TiAlN2 (I41/amd), Ar migration by the interstitial mechanism, at rest Ar takes a site of N and pushes that atom out, at the highest saddle for diffusion within the (001) plane, Ar next to 2 Al and 4 N and 2 Ti, host Al/N displaced off the lattice sites
functional: r²SCAN
lower local-mode energy ħω_⊥ of argon transverse to the path (frozen host): 48 meV
higher vibrational energy ħω of Ar perpendicular to the migration path (host atoms fixed): 53 meV